First-principles data

compound	case	method	remark	result
otherwise H-covered Si(110)	band of the bend of SiH bonded to three Si (4 modes per cell) at the reacting site before the step AsH3(g) → AsH2* + H* (at two bonded surface atoms (bare Si and bare Si)), 1.3 nm² cell	r2SCAN+rVV10	-	harmonic wavenumber (intensity-weighted mean) 626 cm-1; harmonic wavenumber with D in place of H 468 cm-1
(101)-oriented alpha-cristobalite SiO2 with 4.9 Q3 Si-OH surface sites per nm²	band of the bend of OH bonded to Si (mixed with the motion of the slab's own bonds; Si-O stretch of OH bonded to Si; the 3rd highest in wavenumber of 3 such; one mode per cell) at the reacting site after the step Mo(CO)6 → Mo(CO)5* + CO, 1.6 nm² cell	r2SCAN+rVV10	such values missed their lab check in r2SCAN+rVV10; the product may have lower forms; less sure, as it couples to atoms that were held	harmonic wavenumber 825 cm-1; harmonic wavenumber with D in place of H 733 cm-1